A C atom (bonded to 2 F, and to 2 Si of the surface) of intact adsorbed CF2 on clean Si(100)-p(2×2) surface with asymmetric dimers (at a coverage of 0.85/nm²) was studied in r2SCAN+rVV10, where its bond length C-F equals 1.36 Å, its shortest bond length C-Si (to the surface) equals 1.95 Å, its longest bond length C-Si (to the surface) equals 1.96 Å and its height above the adsorbate-free surface's top heavy atom equals 1.1 Å.
Within r2SCAN+rVV10, a C atom (in CF; bonded to F, and to N and Al of the surface) of reacted CF2 (split into CF (on Al and N) and F (on Al)) on bare, unpassivated (10-10) AlN (at a coverage of 1.08/nm²) (remark: other products may be lower) is found to have a bond length C-F of 1.37 Å, a bond length C-N (to the surface) of 1.28 Å, a bond length C-Al (to the surface) of 2.02 Å and a height above the adsorbate-free surface's top heavy atom of 0.9 Å.
Within r2SCAN+rVV10, a C atom (in C4F6; bonded to 2 F and C, and to Ge of the surface) of reacted hexafluorobutadiene (inserted into a surface Ge-Si bond) on Si0.5Ge0.5(100)-(2×1), with one H on each dimer atom (coverage 0.82 per nm²) (remark: one random arrangement of the alloy; other products may be lower) is found to have a bond length C-F of 1.37 Å, a bond length C-C of 1.51 Å, a bond length C-Ge (to the surface) of 2.04 Å and a height above the adsorbate-free surface's top heavy atom of 2.0 Å.
Within r2SCAN+rVV10, a C atom (in C4F4; bonded to 2 F and C) of reacted hexafluorobutadiene (split into 2 × F (on Al) and C4F4 (on Al and Ni)) on bare, unpassivated (110) NiAl (at a coverage of 1.08/nm²) (remark: other products may be lower) is found to have a bond length C-F of 1.31 Å, a bond length C-C of 1.35 Å and a height above the adsorbate-free surface's top heavy atom of 2.7 Å.
A C atom (bonded to F and 2 C, and to Ru of the surface; one of 2 alike) of intact adsorbed hexafluorobutadiene on bare RuAl(110) (coverage 1.00 per nm²) was studied in r2SCAN+rVV10 (remark: at best metastable, as a reacted form is lower), where its bond length C-F equals 1.38 Å, its shortest bond length C-C equals 1.44 Å, its longest bond length C-C equals 1.46 Å, its bond length C-Ru (to the surface) equals 2.15 Å and its height above the adsorbate-free surface's top heavy atom equals 2.2 Å.